Within PBE+U, Rb2VFeF8 in P2/c is found to have a maximum local spin moment of 4.420 Bohr magnetons.